Relaxed structures from a DFT study of a neutral C atom on Si's site in clean Si(001)-2×1, strained by +1.5% in its plane

They can include metastable forms, forms that only their symmetry keeps from distorting, and reference structures, such as a clean host or a free molecule. Many lattices were held, and may come from another functional. Learned potentials proposed many of the starting structures, and made any amorphous part.

A slab (1 C, 32 H and 223 Si atoms), relaxed in r2SCAN+rVV10 with the first 64 atoms held:
256
Lattice="15.6054 0 0 0 15.6054 0 0 0 30" pbc="T T F"
H 1.144 1.951 6
H 2.758 1.951 6
H 5.045 1.951 6
H 6.659 1.951 6
H 8.946 1.951 6
H 10.56 1.951 6
H 12.848 1.951 6
H 14.462 1.951 6
H 1.144 5.852 6
H 2.758 5.852 6
H 5.045 5.852 6
H 6.659 5.852 6
H 8.946 5.852 6
H 10.56 5.852 6
H 12.848 5.852 6
H 14.462 5.852 6
H 1.144 9.753 6
H 2.758 9.753 6
H 5.045 9.753 6
H 6.659 9.753 6
H 8.946 9.753 6
H 10.56 9.753 6
H 12.848 9.753 6
H 14.462 9.753 6
H 1.144 13.655 6
H 2.758 13.655 6
H 5.045 13.655 6
H 6.659 13.655 6
H 8.946 13.655 6
H 10.56 13.655 6
H 12.848 13.655 6
H 14.462 13.655 6
Si 0 1.951 6.955
Si 3.901 1.951 6.955
Si 7.803 1.951 6.955
Si 11.704 1.951 6.955
Si 0 5.852 6.955
Si 3.901 5.852 6.955
Si 7.803 5.852 6.955
Si 11.704 5.852 6.955
Si 0 9.753 6.955
Si 3.901 9.753 6.955
Si 7.803 9.753 6.955
Si 11.704 9.753 6.955
Si 0 13.655 6.955
Si 3.901 13.655 6.955
Si 7.803 13.655 6.955
Si 11.704 13.655 6.955
Si 0 0 8.3
Si 3.901 0 8.3
Si 7.803 0 8.3
Si 11.704 0 8.3
Si 0 3.901 8.3
Si 3.901 3.901 8.3
Si 7.803 3.901 8.3
Si 11.704 3.901 8.3
Si 0 7.803 8.3
Si 3.901 7.803 8.3
Si 7.803 7.803 8.3
Si 11.704 7.803 8.3
Si 0 11.704 8.3
Si 3.901 11.704 8.3
Si 7.803 11.704 8.3
Si 11.704 11.704 8.3
Si 1.949 -0.001 9.639
Si 5.852 0 9.648
Si 9.754 -0.001 9.639
Si 13.655 -0.001 9.648
Si 1.95 3.901 9.639
Si 5.852 3.901 9.648
Si 9.754 3.901 9.638
Si 13.655 3.901 9.647
Si 1.95 7.803 9.639
Si 5.852 7.803 9.648
Si 9.753 7.803 9.638
Si 13.655 7.802 9.647
Si 1.95 11.705 9.639
Si 5.852 11.705 9.647
Si 9.754 11.705 9.639
Si 13.656 11.704 9.647
Si 5.851 1.95 10.995
Si 1.948 1.95 10.978
Si 9.755 1.95 10.978
Si 13.655 1.95 10.993
Si 1.949 5.851 10.978
Si 5.852 5.852 10.994
Si 9.755 5.852 10.978
Si 13.656 5.851 10.994
Si 1.948 9.754 10.978
Si 5.851 9.754 10.994
Si 9.755 9.754 10.977
Si 13.655 9.753 10.993
Si 1.945 13.655 10.981
Si 5.852 13.655 10.995
Si 9.756 13.655 10.98
Si 13.658 13.654 10.996
Si 3.889 1.949 12.328
Si 7.813 1.949 12.328
Si 0.008 1.95 12.332
Si 11.697 1.951 12.328
Si 0.009 5.849 12.332
Si 3.89 5.852 12.328
Si 7.813 5.85 12.328
Si 11.697 5.852 12.329
Si 0.007 9.751 12.331
Si 3.889 9.755 12.328
Si 7.813 9.754 12.327
Si 11.697 9.754 12.328
Si 0.007 13.652 12.341
Si 3.888 13.657 12.327
Si 7.813 13.654 12.33
Si 11.7 13.656 12.331
Si 0.014 0.004 13.682
Si 3.887 0 13.673
Si 7.822 -0.001 13.672
Si 11.7 0.002 13.674
Si 0.008 3.899 13.678
Si 3.881 3.9 13.67
Si 7.814 3.899 13.671
Si 11.689 3.901 13.671
Si 0.017 7.801 13.675
Si 3.889 7.804 13.669
Si 7.823 7.802 13.668
Si 11.698 7.803 13.671
Si 0.005 11.696 13.683
Si 3.877 11.707 13.669
Si 7.813 11.703 13.673
Si 11.69 11.704 13.672
Si 5.855 -0.001 14.982
Si 13.658 0.009 15.002
Si 1.946 3.897 15.047
Si 5.845 3.899 14.981
Si 9.752 3.899 15.042
Si 13.647 3.903 14.994
Si 1.955 7.799 15.046
Si 5.856 7.804 14.977
Si 9.762 7.804 15.04
Si 13.661 7.803 14.992
Si 5.84 11.707 14.977
Si 9.755 11.705 15.042
Si 13.644 11.7 15.001
Si 9.764 15.603 15.042
Si 1.954 -0.001 15.052
Si 1.945 11.695 15.052
Si 5.853 1.948 16.314
Si 13.651 1.962 16.341
Si 5.851 5.853 16.305
Si 13.654 5.854 16.325
Si 13.651 9.745 16.336
Si 5.844 9.756 16.304
Si 5.848 13.654 16.311
Si 13.649 13.658 16.328
Si 9.761 1.948 16.395
Si 1.956 1.95 16.41
Si 1.951 5.849 16.398
Si 9.757 5.852 16.391
Si 1.957 9.741 16.411
Si 9.76 9.755 16.393
Si 1.937 13.649 16.401
Si 9.758 13.654 16.398
Si 3.955 1.949 17.711
Si 7.768 1.941 17.685
Si 11.737 1.962 17.725
Si 15.57 1.954 17.716
Si 3.948 5.846 17.693
Si 7.76 5.854 17.681
Si 11.743 5.855 17.706
Si 15.566 5.85 17.704
Si 3.956 9.728 17.715
Si 11.738 9.744 17.72
Si 15.568 9.749 17.712
Si 7.758 9.772 17.669
Si 3.934 13.642 17.688
Si 7.76 13.654 17.689
Si 11.744 13.661 17.715
Si 15.552 13.653 17.715
Si 4.008 3.911 19.046
Si 7.78 3.896 19.012
Si 7.714 7.823 18.993
Si 15.537 7.795 19.049
Si 3.978 11.693 19.03
Si 7.767 11.707 19.031
Si 11.786 11.703 19.05
Si 3.923 15.587 19.032
Si 7.719 15.599 19.031
Si 11.726 0.008 19.066
Si 15.505 0.002 19.058
Si 11.781 3.923 19.066
Si 15.593 3.908 19.058
Si 3.964 7.767 19.068
Si 11.723 7.789 19.073
Si 15.562 11.699 19.059
Si 9.703 0.022 20.276
Si 2.015 3.906 20.27
Si 9.761 3.977 20.273
Si 1.938 7.779 20.268
Si 9.671 7.849 20.253
Si 1.982 11.694 20.257
Si 9.779 11.731 20.252
Si 1.909 15.595 20.256
Si 13.609 0.007 20.54
Si 5.925 3.907 20.497
Si 13.697 3.901 20.505
Si 5.883 7.761 20.517
Si 13.635 7.801 20.508
Si 5.875 11.691 20.482
Si 13.674 11.693 20.529
Si 5.813 15.572 20.478
Si 1.947 1.942 21.562
Si 9.721 2.002 21.558
Si 2.057 5.844 21.607
Si 9.583 5.938 21.615
Si 1.957 9.74 21.562
Si 9.735 9.798 21.568
Si 1.941 13.644 21.572
Si 9.742 13.675 21.577
Si 5.817 1.925 21.83
Si 13.633 1.977 21.928
Si 6.196 5.82 21.934
Si 13.689 5.848 21.877
Si 5.843 9.738 21.855
Si 13.648 9.732 21.923
Si 5.838 13.629 21.88
Si 13.636 13.647 21.919
C 8 5.8 22.806
Si 7.852 1.916 23.041
Si 11.572 5.783 23.035
Si 0.128 1.859 23.114
Si 3.782 2.029 23.084
Si 11.519 2.108 23.107
Si 3.988 5.741 23.131
Si 0.175 5.945 23.118
Si 7.872 9.489 23.08
Si 0.139 9.631 23.112
Si 3.789 9.831 23.082
Si 11.552 9.841 23.119
Si 3.775 13.528 23.102
Si 11.554 13.537 23.124
Si 0.115 13.745 23.118
Si 7.909 13.667 23.079
Si 8.655 4.127 23.499
Si 10.693 0.014 23.804
Si 1.05 3.901 23.842
Si 2.985 7.754 23.827
Si 10.642 7.756 23.76
Si 8.775 11.534 23.83
Si 1.007 11.691 23.834
Si 2.909 15.584 23.828
Si 8.326 7.334 24.125
Si 8.478 0.014 24.37
Si 10.809 4.01 24.408
Si 3.292 3.887 24.494
Si 0.749 7.788 24.523
Si 3.236 11.675 24.508
Si 10.998 11.674 24.535
Si 0.683 15.603 24.514

A slab (1 C, 32 H and 223 Si atoms), relaxed in r2SCAN+rVV10 with the first 64 atoms held:
256
Lattice="15.6054 0 0 0 15.6054 0 0 0 30" pbc="T T F"
H 1.144 1.951 6
H 2.758 1.951 6
H 5.045 1.951 6
H 6.659 1.951 6
H 8.946 1.951 6
H 10.56 1.951 6
H 12.848 1.951 6
H 14.462 1.951 6
H 1.144 5.852 6
H 2.758 5.852 6
H 5.045 5.852 6
H 6.659 5.852 6
H 8.946 5.852 6
H 10.56 5.852 6
H 12.848 5.852 6
H 14.462 5.852 6
H 1.144 9.753 6
H 2.758 9.753 6
H 5.045 9.753 6
H 6.659 9.753 6
H 8.946 9.753 6
H 10.56 9.753 6
H 12.848 9.753 6
H 14.462 9.753 6
H 1.144 13.655 6
H 2.758 13.655 6
H 5.045 13.655 6
H 6.659 13.655 6
H 8.946 13.655 6
H 10.56 13.655 6
H 12.848 13.655 6
H 14.462 13.655 6
Si 0 1.951 6.955
Si 3.901 1.951 6.955
Si 7.803 1.951 6.955
Si 11.704 1.951 6.955
Si 0 5.852 6.955
Si 3.901 5.852 6.955
Si 7.803 5.852 6.955
Si 11.704 5.852 6.955
Si 0 9.753 6.955
Si 3.901 9.753 6.955
Si 7.803 9.753 6.955
Si 11.704 9.753 6.955
Si 0 13.655 6.955
Si 3.901 13.655 6.955
Si 7.803 13.655 6.955
Si 11.704 13.655 6.955
Si 0 0 8.3
Si 3.901 0 8.3
Si 7.803 0 8.3
Si 11.704 0 8.3
Si 0 3.901 8.3
Si 3.901 3.901 8.3
Si 7.803 3.901 8.3
Si 11.704 3.901 8.3
Si 0 7.803 8.3
Si 3.901 7.803 8.3
Si 7.803 7.803 8.3
Si 11.704 7.803 8.3
Si 0 11.704 8.3
Si 3.901 11.704 8.3
Si 7.803 11.704 8.3
Si 11.704 11.704 8.3
Si 1.949 0.001 9.639
Si 5.852 -0.001 9.646
Si 9.754 -0.001 9.638
Si 13.655 -0.001 9.647
Si 1.949 3.901 9.639
Si 5.852 3.9 9.647
Si 9.753 3.901 9.639
Si 13.655 3.9 9.647
Si 1.95 7.803 9.64
Si 5.852 7.802 9.647
Si 9.754 7.802 9.639
Si 13.655 7.801 9.647
Si 1.949 11.704 9.64
Si 5.852 11.704 9.647
Si 9.754 11.704 9.639
Si 13.655 11.704 9.647
Si 5.851 1.949 10.993
Si 9.754 1.95 10.978
Si 13.655 1.95 10.993
Si 1.947 1.951 10.98
Si 1.947 5.851 10.98
Si 5.851 5.851 10.994
Si 9.755 5.851 10.979
Si 13.655 5.85 10.994
Si 1.946 9.753 10.98
Si 5.85 9.753 10.993
Si 9.754 9.753 10.978
Si 13.654 9.753 10.992
Si 1.944 13.656 10.981
Si 5.85 13.654 10.994
Si 9.755 13.655 10.979
Si 13.656 13.655 10.995
Si 0.005 1.949 12.334
Si 3.889 1.949 12.327
Si 7.813 1.947 12.328
Si 11.697 1.95 12.329
Si 0.006 5.85 12.335
Si 3.89 5.849 12.329
Si 11.697 5.85 12.33
Si 7.813 5.85 12.328
Si 0.004 9.752 12.333
Si 3.888 9.752 12.327
Si 7.812 9.752 12.327
Si 11.696 9.753 12.329
Si 0.005 13.654 12.34
Si 3.886 13.655 12.326
Si 7.812 13.654 12.329
Si 11.698 13.654 12.329
Si 0.002 0.003 13.685
Si 3.877 -0.001 13.67
Si 11.689 0 13.672
Si 0.013 3.898 13.68
Si 3.89 3.898 13.672
Si 7.823 3.897 13.67
Si 11.699 3.899 13.675
Si 0.005 7.802 13.679
Si 3.881 7.801 13.67
Si 7.814 7.802 13.671
Si 11.69 7.802 13.671
Si 0.006 11.699 13.683
Si 3.88 11.705 13.667
Si 7.818 11.703 13.67
Si 11.697 11.703 13.672
Si 7.813 15.604 13.674
Si 13.641 0.003 15.004
Si 1.954 3.897 15.047
Si 5.859 3.895 14.981
Si 9.762 3.895 15.043
Si 13.657 3.898 15.001
Si 1.945 7.801 15.046
Si 5.846 7.802 14.98
Si 9.753 7.802 15.041
Si 13.646 7.801 14.997
Si 1.947 11.698 15.048
Si 5.847 11.706 14.973
Si 9.761 11.705 15.04
Si 13.649 11.699 15.007
Si 5.84 15.604 14.981
Si 9.754 15.601 15.043
Si 1.944 0.003 15.052
Si 5.851 1.946 16.314
Si 13.647 1.952 16.345
Si 5.856 5.847 16.306
Si 13.654 5.851 16.331
Si 13.646 9.744 16.342
Si 5.843 9.759 16.302
Si 5.838 13.652 16.306
Si 13.636 13.655 16.336
Si 9.762 1.944 16.397
Si 1.955 1.954 16.413
Si 1.951 5.849 16.397
Si 9.762 5.849 16.393
Si 1.951 9.747 16.407
Si 9.759 9.755 16.391
Si 1.928 13.652 16.397
Si 9.752 13.652 16.399
Si 7.767 1.932 17.684
Si 11.734 1.95 17.734
Si 15.566 1.949 17.716
Si 3.956 1.96 17.716
Si 3.949 5.849 17.69
Si 11.743 5.847 17.714
Si 7.767 5.851 17.683
Si 15.568 5.852 17.707
Si 3.95 9.746 17.706
Si 11.731 9.744 17.728
Si 15.566 9.747 17.713
Si 7.758 9.772 17.667
Si 3.924 13.647 17.681
Si 7.75 13.65 17.682
Si 11.729 13.653 17.729
Si 15.545 13.656 17.715
Si 7.74 3.886 19.007
Si 15.542 3.905 19.049
Si 4.007 7.784 19.042
Si 7.768 7.824 18.993
Si 3.916 11.707 19.034
Si 7.709 11.709 19.026
Si 3.962 15.591 19.022
Si 7.755 15.589 19.03
Si 15.545 0 19.067
Si 3.965 3.924 19.061
Si 11.74 3.91 19.073
Si 11.776 7.786 19.072
Si 15.59 7.796 19.059
Si 11.716 11.698 19.073
Si 15.504 11.7 19.051
Si 11.754 15.603 19.083
Si 1.969 -0.001 20.257
Si 1.944 3.917 20.268
Si 9.706 3.89 20.276
Si 2.017 7.798 20.267
Si 9.741 7.838 20.258
Si 1.903 11.707 20.258
Si 9.688 11.711 20.275
Si 9.738 15.57 20.297
Si 13.657 0.005 20.548
Si 5.889 3.924 20.503
Si 13.648 3.898 20.51
Si 5.926 7.793 20.488
Si 13.696 7.8 20.513
Si 5.806 11.712 20.479
Si 13.612 11.691 20.53
Si 5.857 15.572 20.468
Si 9.725 1.933 21.579
Si 1.946 1.954 21.56
Si 2.071 5.856 21.598
Si 9.707 5.87 21.554
Si 1.949 9.756 21.567
Si 9.702 9.766 21.572
Si 9.707 13.633 21.61
Si 1.933 13.657 21.574
Si 5.804 1.926 21.812
Si 5.827 9.759 21.84
Si 13.632 1.973 21.933
Si 13.703 5.849 21.881
Si 6.205 5.867 21.905
Si 13.643 9.734 21.921
Si 5.835 13.644 21.891
Si 13.636 13.642 21.921
C 8.039 5.884 22.755
Si 7.822 2.015 23.035
Si 11.595 5.895 23.026
Si 3.777 1.843 23.075
Si 11.521 1.968 23.122
Si 0.131 2.065 23.111
Si 0.191 5.749 23.106
Si 3.999 5.956 23.12
Si 11.531 9.639 23.089
Si 3.789 9.658 23.089
Si 0.132 9.838 23.121
Si 7.851 9.755 23.076
Si 0.111 13.544 23.127
Si 7.878 13.499 23.146
Si 11.553 13.719 23.123
Si 3.767 13.76 23.099
Si 8.728 4.194 23.384
Si 8.705 7.574 23.434
Si 0.995 -0.001 23.83
Si 3.001 3.933 23.808
Si 1.056 7.794 23.838
Si 2.911 11.703 23.833
Si 10.642 11.672 23.82
Si 8.765 15.582 23.801
Si 10.874 3.99 24.166
Si 10.845 7.718 24.328
Si 10.972 0.03 24.405
Si 3.224 0.007 24.507
Si 0.772 3.909 24.508
Si 3.297 7.8 24.496
Si 8.422 11.602 24.529
Si 0.688 11.692 24.527
